First-principles data

Formula; Space group; System; Method; Density of states within about 0.2 eV of the Fermi level [states/eV per atom]
Ti4ZnInN2; P-6m2; -3% uniaxial strain along [1-100]; rMS-RPBEl; 0.455